| Crystal | Symmetry | Functional | Lowest optical phonon at the zone centre (negative if imaginary) [cm⁻¹] |
|---|---|---|---|
| hexagonal SiSn | P6<sub>3</sub>mc | PBEsol | 44.61 |